DFT results

With rev-vdW-DF2, we obtain for the reaction Ru(C2H5)* → Ru* + C2H5* on Ru(10-11) (remark: this method missed its lab check; an earlier saddle may be higher) an activation barrier relative to the adsorbed reactant of 0.54 eV. Calculations on the surface reaction SiH2F2_ads → SiH2F_ads + F_ads on tetragonal MoSi2(110) terminated by both Mo and Si atoms with RPBE//rev-vdW-DF2 (remark: it probably has a faster way to split) yield an activation barrier relative to the adsorbed reactant of 0.81 eV and a transition-state energy referenced to the vapor-phase reactant of 0.25 eV.